First-principles data

| Crystal | Symmetry | Theory | Unscreened plasma frequency [eV] | Root mean square (RMS) electron velocity on the Fermi surface [×10⁵ m/s] | Figure of merit ρ_0λ [×10⁻¹⁶ Ω m²] | Smallest principal plasma frequency [eV] | ħω_p (max) [eV] | ρλ product along the best axis [×10⁻¹⁶ Ω m²] |
|---|---|---|---|---|---|---|---|---|
| SrAl2H2 | P-3m1 | DFT (r2SCAN) | 1.38 | 5.03 | 136 | 1.17 | 1.47 | 125 |
| Hf4S | P2/c | DFT (r2SCAN) | 2.58 | 3.20 | 25.0 | 2.36 | 2.90 | 19.5 |